First-principles data

* Cl17 P1 W6 (Imm2), neutral F at an interstitial site, 24 atoms/cell: r²SCAN+rVV10 net spin moment of the cell 1 μB
* ilmenite-type LiNbO3 (R-3), Co substituting for Li, 25% Co: r²SCAN+rVV10 net spin moment of the cell 2 μB, largest spin moment on one atom 2.049 μB